Simulation summary

Formula, Symmetry, Theory, Result
Ba₃LuRuIrO₉, "P6₃mc, #186", r2SCAN meta-GGA, electron effective mass mn* (density of states) 5.4 m₀; effective DOS Nc (T = 300 K) 3.1e+20 cm⁻³; energy of the next same-spin conduction band above the lowest conduction band 0.00 eV; effective mass of holes 5.7 m₀; mdh* 7.7 m₀; Nv at 300 K 5.4e+20 cm⁻³
Fe2V3Sb(PO4)6, P1, r²SCAN+U, electron effective mass mn* (density of states) 8.8 m₀; effective DOS Nc (T = 300 K) 6.6e+20 cm⁻³; energy of the next same-spin conduction band above the lowest conduction band 0.12 eV; ΔE from CBM to opposite-spin CBM 0.12 eV; mdh* 12 m₀; Nv at 300 K 9.8e+20 cm⁻³
C₅H₆Cl₂HgI₂N₂, "P1̄, #2", r²SCAN+rVV10, electron effective mass mn* (density of states) 2.9 m₀; effective DOS Nc (T = 300 K) 1.2e+20 cm⁻³; gap to the next-higher conduction band 0.00 eV; effective mass of holes 3.8 m₀; mdh* 3.3 m₀; Nv at 300 K 1.5e+20 cm⁻³
cesium palladium oxide (Cs₃PdO₂), "Pnnm, #58", r²SCAN+rVV10, electron effective mass mn* (density of states) 6.9 m₀; effective DOS Nc (T = 300 K) 4.6e+20 cm⁻³; energy of the next same-spin conduction band above the lowest conduction band 0.00 eV; effective mass of holes 6.5 m₀; mdh* 8.4 m₀; Nv at 300 K 6.1e+20 cm⁻³
thallium dysprosium actinium telluride (Tl₃Dy₂AcTe₆), "C2/m, #12", r²SCAN+rVV10, electron effective mass mn* (density of states) 1.7 m₀; effective DOS Nc (T = 300 K) 5.7e+19 cm⁻³; gap to the next-higher conduction band 0.04 eV; effective mass of holes 0.25 m₀; mdh* 0.24 m₀; Nv at 300 K 2.9e+18 cm⁻³
Rb3LiCe2Se6, C2/m, r²SCAN+rVV10, electron effective mass mn* (density of states) 27 m₀; effective DOS Nc (T = 300 K) 3.6e+21 cm⁻³; gap to the next-higher conduction band 0.00 eV; effective mass of holes 3.0 m₀; mdh* 8.6 m₀; Nv at 300 K 6.3e+20 cm⁻³
CaFeP2O7, P-1, r²SCAN+U, electron effective mass mn* (density of states) 26 m₀; effective DOS Nc (T = 300 K) 3.3e+21 cm⁻³; energy of the next same-spin conduction band above the lowest conduction band 0.05 eV; mdh* 20 m₀; Nv at 300 K 2.2e+21 cm⁻³; ΔE to next VB (same spin) 0.18 eV
rubidium potassium technetium chloride (RbKTcCl₆), "P3̄1c, #163", r²SCAN+rVV10, electron effective mass mn* (density of states) 11 m₀; effective DOS Nc (T = 300 K) 8.5e+20 cm⁻³; energy of the next same-spin conduction band above the lowest conduction band 0.00 eV; effective mass of holes 20 m₀; mdh* 9.8 m₀; Nv at 300 K 7.7e+20 cm⁻³
Cs2Rb2PtO4, C2/m, r2SCAN meta-GGA, electron effective mass mn* (density of states) 22 m₀; effective DOS Nc (T = 300 K) 2.6e+21 cm⁻³; energy of the next same-spin conduction band above the lowest conduction band 0.13 eV; effective mass of holes 9.3 m₀; mdh* 8.2 m₀; Nv at 300 K 5.9e+20 cm⁻³
Na₃Ca₂EuBiSb₂, "Amm2, #38", r²SCAN+rVV10, electron effective mass mn* (density of states) 0.25 m₀; effective DOS Nc (T = 300 K) 3.2e+18 cm⁻³; energy of the next same-spin conduction band above the lowest conduction band 0.24 eV; ΔE from CBM to opposite-spin CBM 0.25 eV; effective mass of holes 8.5 m₀; mdh* 5.6 m₀
potassium nickel protactinium oxide (K₃Ni₂PaO₆), "C2/m, #12", r²SCAN+U, electron effective mass mn* (density of states) 15 m₀; effective DOS Nc (T = 300 K) 1.5e+21 cm⁻³; energy of the next same-spin conduction band above the lowest conduction band 0.10 eV; ΔE from CBM to opposite-spin CBM 0.01 eV; effective mass of holes 4.9 m₀; mdh* 3.7 m₀
francium potassium lutetium chloride (Fr₂KLuCl₆), "Fm3̄m, #225", r²SCAN+rVV10, electron effective mass mn* (density of states) 0.38 m₀; effective DOS Nc (T = 300 K) 5.8e+18 cm⁻³; gap to the next-higher conduction band 0.24 eV; effective mass of holes 3.3 m₀; mdh* 11 m₀; Nv at 300 K 9.6e+20 cm⁻³